DFT results

PW91 gives Y2HfZrO7 (Cm, #8) an effective mass of electrons of 0.50 m_e.